DFT results

Compound; Case; Functional; Remark; O 1s binding energy shift in the initial-state approximation, relative to the O mean in the pristine film [eV]; Change in the atom's initial-state O 1s binding energy on introducing the defect [eV]
amorphous InGaZnO4; "O atom (bonded to 1 Ga and 2 Zn; 3.64 Å from the defect) at an O vacancy (charge +2; the missing O was bonded to 2 In and 2 Zn; nearest metals Zn at 2.2 Å, In at 2.3 Å, In at 2.4 Å, Zn at 2.5 Å and Zn at 3.4 Å)"; r²SCAN; "not checked against measurements; a learned potential made the glass; without the cell's charged background, about 0.2 eV higher per unit of positive charge; with the core hole its sign may differ"; -0.31; 0.27